First-principles data

According to PBEsol, YPb3 [Pm-3m] (on the lattice of YIn3) has a mean distance to the nearest neighbour of 3.230 Å and a mean distance from the Pb site to its 12 nearest neighbours of 3.230 Å.
At the PBEsol level, villiaumite (sodium fluoride) (biaxially strained by +1% in the (001) plane, cell otherwise fixed) shows a mean distance to the nearest neighbour of 2.323 Å, a shortest distance from F to its first shell of neighbours of 2.323 Å and a longest distance from F to its first shell of neighbours of 2.346 Å.